r2SCAN (VASP) gives C solute atom at an Si lattice site, coherent TB on (111), in elemental silicon (space group No. 227) (charge 0) a Bader charge on C at the site closest to the fault plane of -2.4 e, a closest carbon–silicon contact at the position nearest the plane of the fault of 2.013 Å, an off-site shift Δr(C) at the site closest to the fault of 0.01 Å, a net atomic charge of C from Bader analysis, far from the fault of -2.4 e, a smallest carbon–silicon separation well away from the fault of 2.012 Å and a C off-site displacement (far from the fault plane) of 0.00 Å.
HISS gives a Si dangling bond (backed by three O) near the interface of SiO2 on Si(001) (model 2) (2.6 Å into the amorphous SiO2 from interface 1, total charge 0, reaction: Si• + H2 → Si-H + H) (remark: one path at one site in one model; the products have a lower arrangement; the same calculation in HSE06 missed its lab check) an activation energy of the reverse reaction of 0.36 eV.
scalar-relativistic CCSD(T) gives the Tc–Te pair (neutral atoms, isolated) (lowest electronic state found, relative to the separate atoms) (remark: not checked against measurements) an interaction energy at a separation of 1.5 Å of 31.70 eV, an interaction energy at a separation of 1.6 Å of 19.55 eV, an interaction energy at a separation of 1.8 Å of 6.343 eV, an interaction energy at a separation of 2 Å of 0.413 eV and an interaction energy at a separation of 2.2 Å of -2.067 eV.
G0W0 from r2SCAN + r2SCAN relaxation energies predicts that hafnium substituting for aluminum in alpha-aluminium oxide (space group No. 167) (remark: spin-orbit coupling matters here, and is left out; less sure for a partly filled d or f shell; a charge may not be stable; the host's gap may be too narrow; not converged with the cell's size; not checked against measurements) has an ε(-2/-1) − E_v of 8.79 eV.
optB88-vdW//rev-vdW-DF2 gives SiHI3* → SiHI2* + I* on Cu(111) (remark: the same calculation in rev-vdW-DF2 missed its lab check; it probably has a faster way to split; a reactant or product has no intact minimum) an intrinsic activation energy of the surface step, from the adsorbed reactant of 0.03 eV and a transition-state energy relative to the gas-phase reactant of -0.89 eV.
ωB97M-V//PBE0-D3(BJ) predicts that the gas-phase reaction MgCp2(NH2Me) → MgCp2 + MeNH2 (remark: not checked against measurements) has an enthalpy of bond dissociation at 298 K of 45.5 kJ/mol, a ΔG (298 K, 1 bar) of 4 kJ/mol, a ΔG (500 K, 1 bar) of -25 kJ/mol and a ΔG (700 K, 1 bar) of -55 kJ/mol.
LAK on r2SCAN geometries predicts that an O atom (bonded to 2 Ga and 2 Zn at 1.87 to 2.07 Å) in amorphous In-Ga-Zn oxide (In:Ga:Zn = 1:1:2) (defect-free, quenched sample 6) (remark: such values missed their lab check; a learned potential made the glass) has a ¹⁷O QCC (C_Q) of -3.33 MHz.
r²SCAN predicts that an extra Cu atom in amorphous SrTiO3 (mean over cells' lowest sites) (remark: not checked against measurements; a learned potential made the glass) has an ε(+1/+2) − E_v of 1.46 eV.